Simulation summary

Task: estimate the DFT-HSE06 result for ScRhCuAl (F-43m).
Answer: calculated electronic band gap 0.00 eV

Task: estimate the DFT-PBEsol result for Ta2WVC4 (Pmm2).
Answer: Θ<sub>D</sub> (elastic) 548.8 K

Q: What does DFT-r2SCAN give for AuCu<sub>2</sub>Zr (Pmm2)?
A: The calculated density is 11.00 g/cc, the ⟨d<sub>NN</sub>⟩ is 2.635 Å, the cell length a is 2.942 Å, the b lattice parameter is 3.311 Å, the unit-cell parameter c is 6.435 Å and the mean bond length between the Cu site and its 12 nearest neighbours is 2.758 Å.

Q: What does DFT-PBEsol give for Al<sub>2</sub>STe (R3m) (on the lattice of Ga2TeS)?
A: The ⟨d<sub>NN</sub>⟩ is 2.685 Å and the mean bond length between the Al site and its 6 nearest neighbours is 2.780 Å.

Task: estimate the DFT-r2SCAN result for As<sub>2</sub>In<sub>4</sub>NP (Cm).
Answer: calculated density 5.627 g/cc, ⟨d<sub>NN</sub>⟩ 2.392 Å, cell length a 15.07 Å, b lattice parameter 4.087 Å, unit-cell parameter c 7.069 Å and β (conventional cell) 117.6 degrees

Task: estimate the DFT-HSE06 result for Cu<sub>2</sub>Sc<sub>2</sub>Zn (Immm).
Answer: calculated electronic band gap 0.00 eV

Task: estimate the MS-PBEl result for Cs2NaScH6 (Fm-3m).
Answer: hole eff. mass (directional harmonic avg.) 2.114 m_e

Task: estimate the rVV10 result for Ge<sub>2</sub>SSe<sub>2</sub>Sn<sub>2</sub>Te (Pm).
Answer: B<sub>0</sub> 27 GPa

Task: estimate the DFT-PBEsol result for Ga<sub>2</sub>P<sub>2</sub>Sr (R-3m).
Answer: E<sub>form</sub> -0.68 eV atom⁻¹

Task: estimate the BLYP result for FeIr<sub>2</sub>Rh<sub>2</sub> (Cm) (remark: not the ground state).
Answer: D(E) averaged from about 0.4 eV below to about 0.4 eV above E<sub>F</sub> 1.199 states/eV per atom, spin polarization around the Fermi energy 1.46 % and largest local magnetic moment (spin contribution) 2.991 Bohr magnetons

Q: What does TPSS give for Sn4C3Ge (I-42m) (remark: doubtful: it includes the strain energy of another functional's geometry)?
A: The E<sub>form</sub> is 0.65 eV atom⁻¹.

Q: What does PET-OMAD-S (machine-learned potential) give for As<sub>2</sub>MgNaRbZn (Pmm2)?
A: The volume per atom is 25.2 Å3/atom.

Q: What does DFT-HSE06 give for AuF<sub>2</sub>Na (P6<sub>3</sub>/mmc) (on the lattice of NaAgF2)?
A: The onset of the high-absorption region (α ≥ 10/μm) is 3.711 eV, the reflectivity R(λ = 589 nm) is 10.38 %, the n(589 nm) is 1.950, the optical constant k at λ = 589 nm is 0.027, the n(193 nm) is 1.598 and the optical constant k at λ = 193 nm is 0.663.

Q: What does DFT-PBEsol give for Al<sub>2</sub>GaN<sub>4</sub>Sc (P-42m)?
A: The m<sub>e</sub>* is 0.31 m_e.

Q: What does PET-OMat-S (machine-learned potential) give for MgRhZr (P4/nmm)?
A: The isotropic shear modulus μ (Hill approximation) is 50.47 GPa, the polycrystalline Young's modulus (Hill) is 125.8 GPa, the second-order elastic constant C<sub>11</sub> is 153.3 GPa, the second-order elastic constant C<sub>12</sub> is 72.96 GPa, the second-order elastic constant C<sub>13</sub> is 56.55 GPa and the second-order elastic constant C<sub>33</sub> is 95.59 GPa.

Q: What does TPSSh give for CdMgSSe (P3m1) (at 4 GPa)?
A: The calculated minimum vertical band gap is 2.381 eV.